First-principles data

La on Si's site in a stack of amorphous SiO2 between Ru(0001) electrodes with 1.1 more O per nm² (9.6 Å from the electrode's outer plane at interface 1, in the amorphous SiO2, at a site bonded to 4 O, 10.5×10¹³ per cm²) was studied in HSE (remark: one site in one model; includes a false magnetism of the electrode), where its q at E$_{F}$ of the electrode equals -1 e, its Bader charge transfer from defect to electrode, in electrons gained by the electrode equals -0.55, its La–O bond length, the shortest bond of the La atom equals 2.15 Å and its Q$_{Bader}$(La) equals 2.21 e.
substitutional N on the O site in the TiN(001)/m-ZrO$_{2}$(010)/TiN(001) MIM stack, O-rich by 5.5 per nm² (in m-ZrO$_{2}$, 7.3 Å from the outermost atomic plane of the electrode at interface 1, coordinated by 3 Zr, 9.2×10¹³ cm⁻²) was studied in r²SCAN (remark: one site in one model), where its q at E$_{F}$ of the electrode equals -1 e, its Bader charge transfer from defect to electrode, in electrons gained by the electrode equals -0.35, its Q$_{Bader}$(N) equals -1.61 e and its N–Zr bond length, the shortest bond of the N atom equals 1.99 Å.
Within r²SCAN, an O vacancy in a stack of monoclinic HfO$_{2}$(010) sandwiched between TiN(001) electrodes (in m-HfO$_{2}$, 9.9 Å from the outermost atomic plane of the electrode at interface 1, coordinated by 3 Hf, 9.4×10¹³ cm⁻²) (remark: one site in one model) is found to have a q at E$_{F}$ of the electrode of 0.00 e, a Bader charge transfer from defect to electrode, in electrons gained by the electrode of 0.00 and a shortest distance across the vacancy, Hf-Hf of 3.29 Å.
Within LAK, the La_Hf substitutional defect in an Pt(111)/amorphous HfO$_{2}$/Pt(111) metal-insulator-metal stack (distance to the outermost electrode plane 8.9 Å, interface 2, in am-HfO$_{2}$, coordination 7 O, sheet density 9.9×10¹³ cm⁻²) (remark: one site in one model; run without spin) is found to have a q at E$_{F}$ of the electrode of -1 e, a Bader charge transfer from defect to electrode, in electrons gained by the electrode of -0.42 and a Q$_{Bader}$(La) of 2.25 e.
Within HSE, an O vacancy in an W(110)-electrode stack of (010) m-HfO$_{2}$ holding 5.6 more O per nm² (in m-HfO$_{2}$, 7.3 Å from the outermost atomic plane of the electrode at interface 2, coordinated by 3 Hf, 9.4×10¹³ cm⁻²) (remark: one site in one model; another charge is nearly as low) is found to have a q at E$_{F}$ of the electrode of 1 e, a Bader charge transfer from defect to electrode, in electrons gained by the electrode of 0.40 and a shortest distance across the vacancy, Hf-Hf of 3.44 Å.
Within LAK, Al on Si's site in a stack of amorphous SiO2 between TiN(001) electrodes with 1.7 more O per nm² (10.4 Å from the electrode's outer plane at interface 2, in the amorphous SiO2, at a site bonded to 4 O, 8.6×10¹³ per cm²) (remark: one site in one model) is found to have a q at E$_{F}$ of the electrode of -1 e, a Bader charge transfer from defect to electrode, in electrons gained by the electrode of -0.49 and a Q$_{Bader}$(Al) of 2.61 e.
an O vacancy in a sandwich of amorphous HfO$_{2}$ between TaN(001) electrodes (distance to the outermost electrode plane 5.7 Å, interface 2, in am-HfO$_{2}$, coordination 4 Hf, sheet density 8.0×10¹³ cm⁻²) was studied in r²SCAN (remark: one site in one model), where its q at E$_{F}$ of the electrode equals 0.00 e, its Bader charge transfer from defect to electrode, in electrons gained by the electrode equals -0.01 and its shortest distance across the vacancy, Hf-Hf equals 3.20 Å.
Within LAK, an O vacancy in an Mo(110)-electrode stack of (010) m-HfO$_{2}$ holding 5.6 more O per nm² (in m-HfO$_{2}$, 6.8 Å from the outermost atomic plane of the electrode at interface 1, coordinated by 4 Hf, 9.4×10¹³ cm⁻²) (remark: one site in one model) is found to have a q at E$_{F}$ of the electrode of 0.00 e and a Bader charge transfer from defect to electrode, in electrons gained by the electrode of 0.00.